Computed values

isolated Hg⁰–Hg⁰ atom pair, lowest-lying state found, unrestricted orbitals
functional: scalar-relativistic r2SCAN
expectation value of S² (1 Å apart): 2.01
expectation value of S² (1.1 Å apart): 2.01
expectation value of S² (1.2 Å apart): 2.01
expectation value of S² (1.3 Å apart): 2.01
expectation value of S² (1.4 Å apart): 2.01
expectation value of S² (1.5 Å apart): 2.01

pair of neutral He and Y atoms in vacuum, lowest-lying state found, unrestricted orbitals
functional: scalar-relativistic r2SCAN
expectation value of S² (0.7 Å apart): 3.76
expectation value of S² (0.8 Å apart): 3.75
expectation value of S² (0.9 Å apart): 3.75
expectation value of S² (1 Å apart): 0.90
expectation value of S² (1.1 Å apart): 0.96
expectation value of S² (1.2 Å apart): 1.02

an isolated pair of neutral Ca and Sb atoms, lowest electronic state found, spin-unrestricted
functional: scalar-relativistic r2SCAN
expectation value of S² (2 Å apart): 0.76
expectation value of S² (2.2 Å apart): 0.76
expectation value of S² (2.4 Å apart): 0.84
expectation value of S² (2.6 Å apart): 0.88

pair of neutral Co and Sn atoms in vacuum, lowest-lying state found, unrestricted orbitals
functional: scalar-relativistic r2SCAN
expectation value of S² (0.7 Å apart): 3.76
expectation value of S² (0.8 Å apart): 3.76
expectation value of S² (0.9 Å apart): 3.76
expectation value of S² (1 Å apart): 3.77
expectation value of S² (1.1 Å apart): 3.77
expectation value of S² (1.2 Å apart): 0.83

an isolated pair of neutral Ir and Au atoms, lowest electronic state found, spin-unrestricted
functional: scalar-relativistic r2SCAN
expectation value of S² (1 Å apart): 2.01
expectation value of S² (1.1 Å apart): 2.01
expectation value of S² (1.2 Å apart): 2.01
expectation value of S² (1.3 Å apart): 2.01
expectation value of S² (1.4 Å apart): 2.02
expectation value of S² (1.5 Å apart): 2.05

pair of neutral Ga and Pb atoms in vacuum, lowest-lying state found, unrestricted orbitals
functional: scalar-relativistic r2SCAN
expectation value of S² (1.4 Å apart): 0.76
expectation value of S² (1.5 Å apart): 0.76
expectation value of S² (1.6 Å apart): 0.76
expectation value of S² (1.8 Å apart): 0.76
expectation value of S² (2 Å apart): 0.76
expectation value of S² (2.2 Å apart): 3.76

pair of neutral Be and Se atoms in vacuum, lowest-lying state found, unrestricted orbitals
functional: scalar-relativistic r2SCAN
expectation value of S² (0.8 Å apart): 0.00
expectation value of S² (0.9 Å apart): 0.00
expectation value of S² (1 Å apart): 0.00
expectation value of S² (1.1 Å apart): 0.00
expectation value of S² (1.2 Å apart): 0.00
expectation value of S² (1.3 Å apart): 0.00

pair of neutral Mn and I atoms in vacuum, lowest-lying state found, unrestricted orbitals
functional: scalar-relativistic r2SCAN
expectation value of S² (0.3 Å apart): 0.00
expectation value of S² (0.35 Å apart): 2.01
expectation value of S² (0.4 Å apart): 2.18
expectation value of S² (0.45 Å apart): 2.01
expectation value of S² (0.5 Å apart): 2.01
expectation value of S² (0.6 Å apart): 2.01

an isolated pair of neutral Nb and Ru atoms, lowest electronic state found, spin-unrestricted
functional: scalar-relativistic r2SCAN
expectation value of S² (0.3 Å apart): 3.75
expectation value of S² (0.35 Å apart): 0.76
expectation value of S² (0.4 Å apart): 1.45
expectation value of S² (0.45 Å apart): 3.76
expectation value of S² (0.5 Å apart): 3.76
expectation value of S² (0.6 Å apart): 3.76

an isolated pair of neutral Sn and Ba atoms, lowest electronic state found, spin-unrestricted
functional: scalar-relativistic r2SCAN
expectation value of S² (1.4 Å apart): 0.00
expectation value of S² (1.5 Å apart): 0.00
expectation value of S² (1.6 Å apart): 0.00
expectation value of S² (1.8 Å apart): 0.00
expectation value of S² (2 Å apart): 0.00
expectation value of S² (2.2 Å apart): 0.00

pair of neutral Rb and Re atoms in vacuum, lowest-lying state found, unrestricted orbitals
functional: scalar-relativistic r2SCAN
expectation value of S² (0.8 Å apart): 0.00
expectation value of S² (0.9 Å apart): 0.00
expectation value of S² (1 Å apart): 2.01
expectation value of S² (1.1 Å apart): 2.01
expectation value of S² (1.2 Å apart): 2.01
expectation value of S² (1.3 Å apart): 2.01

pair of neutral Ar and Ga atoms in vacuum, lowest-lying state found, unrestricted orbitals
functional: scalar-relativistic r2SCAN
expectation value of S² (0.2 Å apart): 3.76
expectation value of S² (0.25 Å apart): 0.75
expectation value of S² (0.3 Å apart): 0.75
expectation value of S² (0.35 Å apart): 0.75
expectation value of S² (0.4 Å apart): 0.77
expectation value of S² (0.45 Å apart): 0.76